DFT results

At the DFT (PBEsol) level, a neutral Al-on-Yb antisite defect (Al_Yb) (20-fold site) in YbCuAl₂ in C2/m (supercell size: 36 atoms) shows an average displacement of first-nearest-neighbor atoms away from the defect site of -0.080 Å and a largest displacement of a host atom of 0.414 Å.

At the DFT (PBEsol) level, NbV₅C₄ in P4/m (remark: doubtful) shows a Voigt–Reuss–Hill shear modulus of 163.2 GPa, a νH of 0.267, a longitudinal sound velocity vl (polycrystalline) of 8.660 km s⁻¹, an aggregate shear-wave velocity VS of 4.880 km s⁻¹ and a Debye temperature from elastic wave velocities of 760.8 K.